DFT results

## SnGeO4(331) surface [Cmmm]
r2SCAN meta-GGA results
surface energy: 1.40 J/m²

## ThCo2B2 [I4/mmm]
r2SCAN meta-GGA results
density: 9.80 g/cm³
energy above competing phases: -58 meV/atom
cohesive energy: 6.01 eV/atom
states at Fermi level: 0.33 per eV per atom